r²SCAN on r²SCAN+rVV10 geometries predicts that one N2 molecule in compacted amorphous SiO₂ (at one cell's bottleneck, in a ring of 7 Si and 7 O atoms, centred 1.93 Å from the nearest atom of the undisturbed glass, closest contact N to O 2.45 Å) (remark: not checked against measurements; the glass is a bond-switching model) has a gas permeation barrier, taken as the maximum insertion energy along the easiest path through the glass with respect to the free gas of 2.35 eV and a migration barrier from the lowest-energy site to the highest saddle point on the most favorable path through the glass of 2.07 eV.
r²SCAN+rVV10 gives one N2 molecule in amorphous carbon-doped silicon oxide (SiCOH) with a methyl/Si molar ratio of two thirds (represented by Si₂₇C₁₈O₄₅H₅₄) (at one cell's bottleneck, centred 1.83 Å from the nearest atom of the undisturbed glass, closest contact N to H 2.52 Å) (remark: not checked against measurements; the glass is a bond-switching model; one of the path's saddles is unconfirmed, so the barrier may be too low; the top is approximate, as no saddle converged) a gas permeation barrier, taken as the maximum insertion energy along the easiest path through the glass with respect to the free gas of 0.24 eV, a migration barrier from the lowest-energy site to the highest saddle point on the most favorable path through the glass of 0.50 eV and a zero-point energy (ZPE) correction to the energy barrier for permeation of 0.03 eV.